Calculated properties

## diamond (C), Cd on a lattice site, charge -1, spin 1/2, about C3v symmetry, nucleus: C with 4 C at 1.52 to 1.54 Å, 3.67 Å from the atom with the most spin, mean of 3 alike
PBEsol on HSE06 geometries results
remark: a mean over unlike nuclei or directions
isotropic ¹³C hyperfine coupling a: 5.23 MHz
axial ¹³C hyperfine coupling b (A∥ = a + 2b): 1.06 MHz
net spin on the atom (in its Voronoi cell): 0.007 electrons

## 4H-SiC (space group P63mc), Ti on Si's site next to interstitial O, 4H polytype, charge -1, spin 1/2, on the quasi-cubic site of Si, about Cs symmetry, nucleus: C with 4 Si at 1.86 to 1.90 Å, 4.68 Å from the atom with the most spin, mean of 2 alike
DD-PBE0 on HSE06 geometries results
remark: this charge is never the stable one; sensitive to the k-mesh
isotropic ¹³C hyperfine coupling a: 24.0 MHz
axial ¹³C hyperfine coupling b (A∥ = a + 2b): 0.86 MHz
net spin on the atom (in its Voronoi cell): 0.011 electrons